Calculated properties

When the gas-phase dissociative electron attachment e⁻ + Hacnac → CH3NHC(CH)CH3⁻ + CH3CO (parent molecule: 4-methylamino-3-penten-2-one) is calculated with CCSD(T)//ωB97X-D3(BJ) (remark: not checked against measurements), the thermodynamic energy threshold E$_{thr}$ at 0 K is 3.70 eV.